DFT results

According to r²SCAN+rVV10, the reaction [C2H3O2]* + Ru(EtCp)2 → EtCp* + [C2H3O2]Ru(EtCp)* (Ru(EtCp)2 = bis(ethylcyclopentadienyl)ruthenium) at a full inhibitor layer of acetic acid (bound by AcOH → C2H3O2* + ½ H2; 7.4 per nm²), less one molecule per cell, on bare W(110) slab (1.48 nm² surface unit cell) (remark: not checked against measurements; from a constrained structure, not a true saddle) has an E_TS relative to the separated reactants of 6.33 eV and an E_TS − E_IS, with the adsorbed state as initial state (IS) of 6.79 eV. At the optB88-vdW//r²SCAN+rVV10 level, the reaction Mo(CO)6 → Mo(CO)5* + CO at a full inhibitor layer of CF3COOH (bound by CF3COOH + NH2* → C2O2F3* + NH3; 3.4 per nm²) on amorphous Si3N4 with 4.3×10¹⁴ cm⁻² NH2 and 4.3×10¹⁴ cm⁻² NH (1.16 nm² surface unit cell) (remark: not checked against measurements; from a constrained structure, not a true saddle; its edge-sharing tetrahedra may be unusually reactive; one patch of a glass that a learned potential made; the slab has a lower form) shows an E_TS relative to the separated reactants of 1.11 eV, an E_TS − E_IS, with the adsorbed state as initial state (IS) of 1.90 eV and a change in transition-state energy on inhibition, inhibited minus uninhibited, most favourable site on each surface of 0.68 eV. At the HSE06-D3(BJ)//r²SCAN+rVV10 level, the reaction La-O-H* + Hf(NMe2)4 → La-O-Hf(NMe2)3* + HNMe2 (next cycle's ligand exchange; following O-H* + LaCp3 → O-La(C5H5)2* + CpH and then O-La(C5H5)2* + H2O → O-La(C5H5)(OH)* + CpH and then O-La(C5H5)(OH)* + H2O → O-La(OH)2* + CpH; the grafted La is bonded to two O and two OH of the surface) on low-cristobalite SiO2(101) with 4.9 single silanol groups per square nanometre (surface cell area 1.63 nm²) (remark: r2SCAN+rVV10 missed its lab check on barriers; a barrierless path may exist; a lower path may exist) shows an E_TS relative to separated reactants of -1.77 eV, an E_a,rev (from adsorbed products) of 1.17 eV and an energetic span of the reaction path, desorption included (largest rise from any state to a later one) of 1.14 eV. According to r²SCAN+rVV10, the reaction [C6H15O3Si]* + Ru(tmm)(CO)3 → [C6H15O3Si]Ru(tmm)(CO)2* + CO (Ru(tmm)(CO)3 = tricarbonyl(trimethylenemethane)ruthenium) at a full inhibitor layer of trimethoxy(propyl)silane (bound by Si(nPr)(OMe)3 → SiC6H15O3* + ½ H2; 1.9 per nm²) on bare Ru(0001) slab (1.57 nm² surface unit cell) (remark: not checked against measurements; an unconfirmed saddle) has an E_TS relative to the separated reactants of 1.41 eV and an E_TS − E_IS, with the adsorbed state as initial state (IS) of 1.96 eV. At the r²SCAN+rVV10 level, the reaction P=O + H2O → P(OH)-OH of one molecule with one P=O bond in phosphosilicate glass (PSG) with P:Si = 1:8 (Si32P4O74 model) (at one 1.46 Å bond picked as typical, with the attacked P bonded to 4 O, and the double bond's O to 1 P) (remark: barely checked against measurements; the glass is a bond-switching model; probably about 0.2 eV too low, to judge by coupled cluster on molecules) shows an E_TS (vs. free gas + empty glass) of 1.02 eV and an activation energy E_a from the lowest-energy pre-reaction state at the bond of 1.63 eV. At the rev-vdW-DF2//r²SCAN+rVV10 level, the reaction O-H* + Hf(NMe2)4 → O-Hf(NMe2)3* + HNMe2 (Hf(NMe2)4 = tetrakis(dimethylamido)hafnium) at a full inhibitor layer of (diethylamino)trimethylsilane (bound by SiMe3(NEt2) + H* → SiC3H9* + C4H11N; 2.5 per nm²), less one molecule per cell, on amorphous HfO2 with 6.7×10¹⁴ OH/cm² (1.19 nm² surface unit cell) (remark: not checked against measurements; from a constrained structure, not a true saddle; one patch of a glass that a learned potential made; the top may be a constrained point on the way into the layer) shows an E_TS relative to the separated reactants of -0.56 eV and a change in transition-state energy on inhibition, inhibited minus uninhibited, most favourable site on each surface of 1.11 eV. At the HSE06-D3(BJ)//r²SCAN+rVV10 level, the reaction Hf(MeCp)2Me2 → Hf(MeCp)2Me* + Me* (Hf(MeCp)2Me2 = dimethylbis(methylcyclopentadienyl)hafnium) on amorphous Al2O3 with 7.2×10¹⁴ OH/cm² (2.22 nm² surface unit cell) (remark: r2SCAN+rVV10 missed its lab check on barriers; a lower path may exist; one patch of a glass that a learned potential made; the slab has a lower form) shows an E_TS relative to the separated reactants of -0.12 eV. At the optB88-vdW//r²SCAN+rVV10 level, the reaction MoF6 → MoF5* + F* at a full inhibitor layer of bis(dimethylamino)dimethylsilane (bound by SiMe2(NMe2)2 → SiC4H12N* + C2H6N*; 1.1 per nm²), less one molecule per cell, on clean TiN (100) facet (1.78 nm² surface unit cell) (remark: not checked against measurements; a higher saddle may lie on the way) shows an E_TS relative to the separated reactants of -4.33 eV, an E_TS − E_IS, with the adsorbed state as initial state (IS) of 0.56 eV and a change in transition-state energy on inhibition, inhibited minus uninhibited, most favourable site on each surface of -0.37 eV. According to optB88-vdW//r²SCAN+rVV10, the reaction Hf(NMe2)4 → HfC8H24N4(H2)* (in which the surface's O-H bond parts, with what it took from the surface in brackets; Hf(NMe2)4 = tetrakis(dimethylamido)hafnium) at a full inhibitor layer of (dimethylamino)trimethylsilane (bound by SiMe3(NMe2) + H* → SiC3H9* + C2H7N; 2.7 per nm²), less one molecule per cell, on amorphous WO3 with 4.1 OH per nm² (a model of tungsten's native oxide) (1.46 nm² cell) (remark: not checked against measurements; an unconfirmed saddle; one patch of a glass that a learned potential made) has an E_TS relative to the separated reactants of -0.03 eV and an E_TS − E_IS, with the adsorbed state as initial state (IS) of 1.00 eV. According to r²SCAN+rVV10, the reaction AlMe3 → C3H8Al* + H* (by C-H scission; AlMe3 = trimethylaluminium) at a full inhibitor layer of butanethiol (bound by BuSH → C4H9S* + ½ H2; 6.1 per nm²) on bare Cu(111) slab (1.48 nm² surface unit cell) (remark: not checked against measurements; a structure isn't fully relaxed; from a constrained structure, not a true saddle; includes a rearrangement of the surface; the inhibitors move aside, over an unknown barrier) has an E_TS relative to the separated reactants of 2.98 eV, an E_TS − E_IS, with the adsorbed state as initial state (IS) of 3.28 eV and a change in transition-state energy on inhibition, inhibited minus uninhibited, most favourable site on each surface of 3.07 eV.